Simulation summary

| Formula | Space group | System | Method | Calculated energy band gap [eV] | observed |
|---|---|---|---|---|---|
| zinc arsenide | P4_2/nmc, tetragonal | at the r²SCAN equilibrium geometry | G0W0@r2SCAN, plus r2SCAN's shift by spin-orbit coupling | 0.5 | Zn3As2 (α): band gap 0.93 eV (298 K) |